H4NF (space group P-43m), +3% shear strain between [110] and [001] / HSE06 / mean nearest-neighbour distance 1.154 angstrom / shortest center-to-vertex distance in the N coordination polyhedron 1.031 angstrom / longest N bond length in the first coordination shell 1.038 angstrom
Mg4ZnSe5 (space group R3m), +3% uniaxial strain along [1-100], other dimensions held / HSE06 / mean nearest-neighbour distance 2.562 angstrom / shortest center-to-vertex distance in the Mg coordination polyhedron 2.582 angstrom / longest Mg bond length in the first coordination shell 2.604 angstrom
orthorhombic Zr2Zn3Si (space group No. 25), using the Zr2Zn3Ga cell parameters / r²SCAN / mean nearest-neighbour distance 2.603 angstrom / average Si-site bond length (3 nearest neighbors) 2.481 angstrom
orthorhombic HfV3N4 (space group No. 25), using the HfNb3N4 cell parameters / r²SCAN (remark: doubtful) / mean nearest-neighbour distance 2.196 angstrom / average V-site bond length (6 nearest neighbors) 2.211 angstrom
tetragonal Zr3Au (space group No. 123), using the Nb3Au cell parameters / r²SCAN / mean nearest-neighbour distance 2.844 angstrom / average Zr-site bond length (14 nearest neighbors) 3.047 angstrom
Mg3PtSi3Ge2 (space group P-62m), on the lattice of Mg3PtGa3Ge2 / r²SCAN / mean nearest-neighbour distance 2.634 angstrom / average Si-site bond length (12 nearest neighbors) 2.888 angstrom
HfTi2GeO8 (space group Imm2), on the lattice of HfSn2GeO8 / r²SCAN / mean nearest-neighbour distance 1.973 angstrom / average Ti-site bond length (6 nearest neighbors) 2.023 angstrom
Si3Ge (space group Fm-3m), on the lattice of Ga3Ge / r²SCAN / mean nearest-neighbour distance 2.886 angstrom / average Si-site bond length (8 nearest neighbors) 2.886 angstrom
orthorhombic Ta3Nb5Pt2 (space group No. 38), shear strain of +2.4% between the [010] and [100] directions / r²SCAN / mean nearest-neighbour distance 2.763 angstrom / shortest center-to-vertex distance in the Pt coordination polyhedron 2.737 angstrom / longest Pt bond length in the first coordination shell 3.055 angstrom
BaCdTe2 (space group I-4m2), on the lattice of BaCuTe2 / PBEsol / mean nearest-neighbour distance 2.847 angstrom / average Cd-site bond length (4 nearest neighbors) 2.631 angstrom
monoclinic RbKAuSb (space group No. 11), using the RbKAuAs cell parameters / r²SCAN / mean nearest-neighbour distance 3.046 angstrom / average Sb-site bond length (2 nearest neighbors) 2.639 angstrom
orthorhombic AcBr2I (space group No. 63), ε = +3% along [010], all other strain components zero / r²SCAN / mean nearest-neighbour distance 3.254 angstrom / shortest center-to-vertex distance in the Br coordination polyhedron 3.202 angstrom / longest Br bond length in the first coordination shell 4.037 angstrom
trigonal Y2AlGaW2O12 (space group No. 147), using the Sc2AlGaW2O12 cell parameters / r²SCAN / mean nearest-neighbour distance 1.880 angstrom / average Y-site bond length (6 nearest neighbors) 2.306 angstrom
monoclinic Y2PdSn3 (space group No. 8), using the Ca2PdSn3 cell parameters / r²SCAN / mean nearest-neighbour distance 2.864 angstrom / average first-shell bond length around the Y site 3.487 angstrom
monoclinic Sr2ZnO2Br2 (space group No. 12), (100) biaxial strain, ε∥ = +1%, ε⊥ = 0 / r²SCAN / mean nearest-neighbour distance 2.377 angstrom / shortest center-to-vertex distance in the O coordination polyhedron 1.793 angstrom / longest O bond length in the first coordination shell 1.793 angstrom
rhombohedral SbP3 (space group No. 155), using the AsP3 cell parameters / r²SCAN / mean nearest-neighbour distance 2.367 angstrom / average Sb-site bond length (3 nearest neighbors) 2.767 angstrom
tetragonal SrMnCoP2 (space group No. 119), using the SrMnIrP2 cell parameters / PBEsol / mean nearest-neighbour distance 2.438 angstrom / average Co-site bond length (4 nearest neighbors) 2.229 angstrom
tetragonal TiPt3In2 (space group No. 123), using the TiRh3In2 cell parameters / PBEsol / mean nearest-neighbour distance 2.701 angstrom / average first-shell bond length around the Pt site 2.854 angstrom
trigonal Hf2TiPt9 (space group No. 164), (0001) biaxial strain, ε∥ = -2.25%, ε⊥ = 0 / r²SCAN / mean nearest-neighbour distance 2.742 angstrom / shortest center-to-vertex distance in the Hf coordination polyhedron 2.752 angstrom / longest Hf bond length in the first coordination shell 2.805 angstrom
HfMo2O8 (space group P-3m1), -3.6% biaxial strain in the (0001) plane, other dimensions held / HSE06+D3 / mean nearest-neighbour distance 1.760 angstrom / shortest center-to-vertex distance in the Mo coordination polyhedron 1.694 angstrom / longest Mo bond length in the first coordination shell 1.759 angstrom
orthorhombic MgCd3Te4 (space group No. 25), shear strain of +3.6% between the [001] and [010] directions / HSE06 / mean nearest-neighbour distance 2.814 angstrom / shortest center-to-vertex distance in the Te coordination polyhedron 2.787 angstrom / longest Te bond length in the first coordination shell 2.856 angstrom
orthorhombic AtCl3 (space group No. 36), shear strain of +1.8% between the [100] and [001] directions / r²SCAN+D3(BJ) / mean nearest-neighbour distance 2.534 angstrom / shortest center-to-vertex distance in the At coordination polyhedron 2.459 angstrom / longest At bond length in the first coordination shell 2.772 angstrom
trigonal BaPBiO6 (space group No. 149), using the BaVBiO6 cell parameters / r²SCAN / mean nearest-neighbour distance 1.914 angstrom / average P-site bond length (6 nearest neighbors) 1.757 angstrom
cubic Ba2MgSeO6 (space group No. 225), using the Ba2MgTeO6 cell parameters / r²SCAN / mean nearest-neighbour distance 2.094 angstrom / average Se-site bond length (6 nearest neighbors) 1.854 angstrom
tetragonal Cs3KPt2H4 (space group No. 115), using the KRb3Pt2H4 cell parameters / r²SCAN / mean nearest-neighbour distance 2.141 angstrom / average Cs-site bond length (4 nearest neighbors) 2.882 angstrom
cubic Sr3CaO4 (space group No. 221), ε = +1% along [001], all other strain components zero / HSE06 / mean nearest-neighbour distance 2.543 angstrom / shortest center-to-vertex distance in the Ca coordination polyhedron 2.543 angstrom / longest Ca bond length in the first coordination shell 2.569 angstrom
SnSi3Ge6 (space group Cm), +3.38% shear strain between [010] and [100] / HSE06 / mean nearest-neighbour distance 2.420 angstrom / shortest center-to-vertex distance in the Si coordination polyhedron 2.398 angstrom / longest Si bond length in the first coordination shell 2.583 angstrom
tetragonal In4AlSb5 (space group No. 119), shear strain of +0.75% between the [110] and [001] directions / r²SCAN / mean nearest-neighbour distance 2.790 angstrom / shortest center-to-vertex distance in the In coordination polyhedron 2.824 angstrom / longest In bond length in the first coordination shell 2.837 angstrom
orthorhombic V5Pt (space group No. 65), using the V5Ni cell parameters / r²SCAN / mean nearest-neighbour distance 2.475 angstrom / average Pt-site bond length (14 nearest neighbors) 2.733 angstrom
rhombohedral HgZn5S4Te2 (space group No. 146), shear strain of +1.5% between the [11-20] and [0001] directions / HSE06 / mean nearest-neighbour distance 2.416 angstrom / shortest center-to-vertex distance in the Zn coordination polyhedron 2.330 angstrom / longest Zn bond length in the first coordination shell 2.665 angstrom
cubic TiCu3 (space group No. 221), using the TiPd3 cell parameters / r²SCAN / mean nearest-neighbour distance 2.753 angstrom / average Cu-site bond length (12 nearest neighbors) 2.753 angstrom
trigonal Al2B6N5P3 (space group No. 156), (0001) biaxial strain, ε∥ = -4.5%, ε⊥ = 0 / r²SCAN / mean nearest-neighbour distance 1.670 angstrom / shortest center-to-vertex distance in the N coordination polyhedron 1.536 angstrom / longest N bond length in the first coordination shell 1.834 angstrom